Computed values

amorphous In-Ga oxide (In:Ga = 2:1), O atom (bonded to 4 In; 2.65 Å from the defect) at an O vacancy with one H 4.3 Å away (charge -1; as H on metal; the missing O was bonded to 2 In and 1 Ga; the metals nearest to the vacant site are In at 1.8 Å, In at 2.0 Å, In at 2.2 Å, In at 2.3 Å and In at 3.8 Å) | HSE06 on r²SCAN geometries (remark: such values missed their lab check; a learned potential made the glass; it may ionize in a larger cell; metals trap two of the electrons, and in HSE06 such forms are almost never as stable as charge +1) | ¹⁷O quadrupole coupling C_Q (eQV_zz/h) -3.06 MHz
amorphous In-Ga-Zn-O (In:Ga:Zn = 3:2:1), O atom (bonded to 2 In and 1 Ga; 3.20 Å from the defect) at an O vacancy (charge +2; the missing O was bonded to 4 In; nearest metals In at 2.3 Å, In at 2.4 Å, In at 2.6 Å, In at 2.7 Å and Ga at 3.3 Å) | HSE06 on r²SCAN geometries (remark: such values missed their lab check; a learned potential made the glass; the structure isn't a minimum in HSE06) | ¹⁷O quadrupole coupling C_Q (eQV_zz/h) 5.89 MHz